Q: What does r²SCAN give for an O atom (bonded to 1 In, 1 Ga and 1 Zn; 4.00 Å from the defect) at interstitial H (charge -1; as a hydroxyl; nearest metals Ga at 2.4 Å, Zn at 2.6 Å, In at 2.8 Å, Ga at 3.1 Å and Zn at 3.3 Å) in amorphous InGaZnO4 (remark: not checked against measurements; a learned potential made the glass; metals trap two of the electrons, and in HSE06 such forms are almost never as stable as charge +1; includes a lasting rearrangement of the glass; without the cell's charged background, about 0.2 eV higher per unit of positive charge; with the core hole its sign may differ)?
A: The initial-state O 1s core-level shift (CLS) from the mean O binding energy in the defect-free film is -0.70 eV and the initial-state chemical shift of the O 1s XPS binding energy from the same atom's defect-free value is -0.20 eV.